Simulation summary

LaMg2Ru (Cmcm, #63) by DFT-r2SCAN => per-atom electron population of the occupied La(5d) states 2.6, centre of gravity of the occupied La 5d states with respect to the Fermi energy -1.98 eV, per-atom electron population of the occupied La(4f) states 0.3, centre of gravity of the occupied La 4f states with respect to the Fermi energy -1.53 eV, per-atom electron population of the occupied Ru(4d) states 7.8, centre of gravity of the occupied Ru 4d states with respect to the Fermi energy -1.85 eV
La3CTe (P21/m, #11) by r2SCAN+rVV10 => per-atom electron population of the occupied La(5d) states 2.0, per-atom electron population of the occupied La(4f) states 0.2, centre of gravity of the occupied La 4f states with respect to the Fermi energy -1.68 eV, per-atom electron population of the occupied C(2p) states 3.1, centre of gravity of the occupied C 2p states with respect to the Fermi energy -1.66 eV, per-atom electron population of the occupied Te(5s) states 1.6
CaF2-type FeSi2 by DFT-r2SCAN => per-atom electron population of the occupied Fe(3d) states 7.2, centre of gravity of the occupied Fe 3d states with respect to the Fermi energy -2.00 eV, per-atom electron population of the occupied Si(3p) states 2.7, centre of gravity of the occupied Si 3p states with respect to the Fermi energy -4.45 eV
PdTeIBr (P-1, #2) by r2SCAN+rVV10 => per-atom electron population of the occupied Pd(4d) states 9.1, occupied Pd 4d band centre relative to the VBM -3.03 eV, per-atom electron population of the occupied Te(5s) states 1.9, occupied Te 5s band centre relative to the VBM -11.43 eV, per-atom electron population of the occupied Te(5p) states 3.7, occupied Te 5p band centre relative to the VBM -3.73 eV
BiCoF6 (P-1, #2) by r2SCAN+U => per-atom electron population of the occupied Bi(6s) states 1.9, occupied Bi 6s band centre relative to the VBM -7.11 eV, per-atom electron population of the occupied Bi(6p) states 0.9, occupied Bi 6p band centre relative to the VBM -4.15 eV, per-atom electron population of the occupied Co(3d) states 6.6, occupied Co 3d band centre relative to the VBM -5.00 eV
Sr5Zn2Sn5 (C2/m, #12) by DFT-r2SCAN => per-atom electron population of the occupied Zn(3d) states 10, centre of gravity of the occupied Zn 3d states with respect to the Fermi energy -7.42 eV, per-atom electron population of the occupied Sn(5s) states 1.7, centre of gravity of the occupied Sn 5s states with respect to the Fermi energy -6.89 eV, per-atom electron population of the occupied Sn(5p) states 3.7, centre of gravity of the occupied Sn 5p states with respect to the Fermi energy -1.47 eV
Na2BaCuV2O8 (C2/c, #15) by r2SCAN+U => per-atom electron population of the occupied Ba(5p) states 5.9, occupied Ba 5p band centre relative to the VBM -10.12 eV, per-atom electron population of the occupied Cu(3d) states 9.1, occupied Cu 3d band centre relative to the VBM -3.08 eV, per-atom electron population of the occupied V(3d) states 3.0, occupied V 3d band centre relative to the VBM -2.97 eV
FrLaMnTe3 (Cmcm, #63) by r2SCAN+rVV10 => per-atom electron population of the occupied La(5d) states 1.9, per-atom electron population of the occupied La(4f) states 0.2, occupied La 4f band centre relative to the VBM -0.74 eV, per-atom electron population of the occupied Mn(3d) states 5.4, occupied Mn 3d band centre relative to the VBM -2.80 eV, per-atom electron population of the occupied Te(5s) states 1.8
BaPtAl2 (R-3m, #166) by DFT-r2SCAN => per-atom electron population of the occupied Ba(5p) states 6.0, centre of gravity of the occupied Ba 5p states with respect to the Fermi energy -13.97 eV, per-atom electron population of the occupied Pt(5d) states 9.1, centre of gravity of the occupied Pt 5d states with respect to the Fermi energy -3.75 eV, per-atom electron population of the occupied Al(3p) states 2.5, centre of gravity of the occupied Al 3p states with respect to the Fermi energy -2.95 eV
Y2ScCu4Si4 (Immm) by DFT-r2SCAN => per-atom electron population of the occupied Y(4d) states 2.4, centre of gravity of the occupied Y 4d states with respect to the Fermi energy -2.93 eV, per-atom electron population of the occupied Sc(3d) states 1.9, centre of gravity of the occupied Sc 3d states with respect to the Fermi energy -1.92 eV, per-atom electron population of the occupied Cu(3d) states 9.7, centre of gravity of the occupied Cu 3d states with respect to the Fermi energy -3.55 eV
SrCuAu2 (R-3m, #166) by DFT-r2SCAN => per-atom electron population of the occupied Cu(3d) states 9.8, centre of gravity of the occupied Cu 3d states with respect to the Fermi energy -2.41 eV, per-atom electron population of the occupied Au(5d) states 9.8, centre of gravity of the occupied Au 5d states with respect to the Fermi energy -4.65 eV
Ba2Au3Ge (Pmm2, #25) by DFT-r2SCAN => per-atom electron population of the occupied Ba(5p) states 6.0, centre of gravity of the occupied Ba 5p states with respect to the Fermi energy -13.79 eV, per-atom electron population of the occupied Au(5d) states 9.8, centre of gravity of the occupied Au 5d states with respect to the Fermi energy -4.52 eV, per-atom electron population of the occupied Ge(4s) states 1.7, centre of gravity of the occupied Ge 4s states with respect to the Fermi energy -8.25 eV
FeNi3 (P-6m2, #187) by DFT-r2SCAN => per-atom electron population of the occupied Fe(3d) states 6.7, centre of gravity of the occupied Fe 3d states with respect to the Fermi energy -2.89 eV, per-atom electron population of the occupied Ni(3d) states 8.8, centre of gravity of the occupied Ni 3d states with respect to the Fermi energy -2.36 eV
TaOI2Br (C2/m, #12) by r2SCAN+rVV10 => per-atom electron population of the occupied Br(4p) states 5.2, occupied Br 4p band centre relative to the VBM -2.77 eV
CaTi4O8 (P-1, #2) by r2SCAN+U => per-atom electron population of the occupied Ti(3d) states 2.0, occupied Ti 3d band centre relative to the VBM -4.60 eV, per-atom electron population of the occupied O(2p) states 5.0, occupied O 2p band centre relative to the VBM -4.88 eV
BiMnO(PO4) (P21/c, #14) by r2SCAN+U => per-atom electron population of the occupied Bi(6s) states 1.8, occupied Bi 6s band centre relative to the VBM -9.02 eV, per-atom electron population of the occupied Bi(6p) states 1.3, occupied Bi 6p band centre relative to the VBM -4.52 eV, per-atom electron population of the occupied Mn(3d) states 5.2, occupied Mn 3d band centre relative to the VBM -2.12 eV